First-principles data

SCAN+rVV10 run on monoclinic Ag2AlInSe4 [P21], superlattice with 2/2 periodicity finished: DOS near E_F (about ±0.4 eV) = 0.060 states/eV per atom
TM run on SrNiRuGe2 [I-4m2] finished: DOS near E_F (about ±0.4 eV) = 0.436 states/eV per atom
SCAN run on Y3Ru2Cd [P4/mmm] (remark: doubtful: the average over energy may be far from the value at the Fermi level itself, and can even change the other way) finished: DOS near E_F (about ±0.4 eV) = 0.560 states/eV per atom
rSCAN run on trigonal NiSnBi2 [P3m1] finished: DOS near E_F (about ±0.4 eV) = 0.597 states/eV per atom
DFT-r2SCAN run on tetragonal NbCu2Al [P4/mmm] finished: DOS near E_F (about ±0.4 eV) = 0.506 states/eV per atom
DFT (LDA) run on orthorhombic Ta4CoNi [Cmme], superlattice with 1/1 periodicity finished: DOS near E_F (about ±0.4 eV) = 0.941 states/eV per atom
DFT-r2SCAN run on hexagonal PtNi3 [P63/mmc] finished: DOS near E_F (about ±0.4 eV) = 1.149 states/eV per atom, spin polarisation near the Fermi level = -73.19 %, largest atomic spin magnetic moment = 0.850 Bohr magnetons
DFT-r2SCAN run on monoclinic ordered Hf0.5Zr0.5Ge [P21/m], superlattice with 4/4 periodicity finished: DOS near E_F (about ±0.4 eV) = 0.276 states/eV per atom
DFT (LDA) run on monoclinic CrIrNi [P21/m] finished: DOS near E_F (about ±0.4 eV) = 0.884 states/eV per atom
MS2 run on Ta4FeCo [I422] finished: DOS near E_F (about ±0.4 eV) = 0.979 states/eV per atom
vdW-DF2 run on TiRh2 [C2/m] finished: DOS near E_F (about ±0.4 eV) = 0.771 states/eV per atom
DFT (LDA) run on tetragonal Hf2Ir3 [I4/mmm] finished: DOS near E_F (about ±0.4 eV) = 0.749 states/eV per atom
LAK run on orthorhombic ZrTiSiGe [Pmmm], superlattice with 1/1 periodicity finished: DOS near E_F (about ±0.4 eV) = 0.504 states/eV per atom
HSE06+D3(BJ) run on 1T-tantalum(IV) selenide finished: DOS near E_F (about ±0.4 eV) = 0.393 states/eV per atom
PBEsol+D3 run on orthorhombic silver tetrafluoroaurate (AgAuF4) [Pmmn], superlattice with 2/2 periodicity finished: DOS near E_F (about ±0.4 eV) = 0.493 states/eV per atom
DFT-r2SCAN run on MgHfNbC [P2/m], 1 + 1 superlattice finished: DOS near E_F (about ±0.4 eV) = 0.541 states/eV per atom
PBEsol+SOC run on tetragonal Ce2Se2BrCl [P-4m2], superlattice with 1/1 periodicity (remark: doubtful: differences from other cells or methods may come from unequal k-meshes, smearings or other settings) finished: DOS near E_F (about ±0.4 eV) = 2.379 states/eV per atom, largest atomic spin magnetic moment = 0.865 Bohr magnetons, largest absolute orbital contribution to an atom's magnetic moment = 1.072 Bohr magnetons
SOGGA11 run on orthorhombic Ca2Pd2In [Immm] finished: DOS near E_F (about ±0.4 eV) = 0.530 states/eV per atom
DFT-PBEsol run on Cr3Si-type Mo3Al finished: DOS near E_F (about ±0.4 eV) = 0.431 states/eV per atom
DFT-r2SCAN run on orthorhombic Ca2PdIrIn [Pmmm], superlattice with 1/1 periodicity finished: DOS near E_F (about ±0.4 eV) = 0.422 states/eV per atom
DFT-HSE06 run on orthorhombic TaNbFe [Fmmm] (remark: doubtful: the average over energy may be far from the value at the Fermi level itself, and can even change the other way) finished: DOS near E_F (about ±0.4 eV) = 0.705 states/eV per atom
DFT-r2SCAN run on C15 LaOs2 [Fd-3m] finished: DOS near E_F (about ±0.4 eV) = 1.143 states/eV per atom, C11 = 176.6 GPa, C12 = 199.0 GPa, C44 = 6.16 GPa
DFT-HSE06 run on cubic CaLaGa4 [F-43m] finished: DOS near E_F (about ±0.4 eV) = 0.461 states/eV per atom
TPSS run on A15 Ti3Pt finished: DOS near E_F (about ±0.4 eV) = 1.244 states/eV per atom